Simulation summary

- Cu6Mg4PdPt in R-3m: vdW-DF2 (remark: doubtful: it includes the strain energy of another functional's geometry) E_form -0.31 eV atom⁻¹
- AuCoS2 in P63/mmc: DFT-r2SCAN E_form -0.47 eV atom⁻¹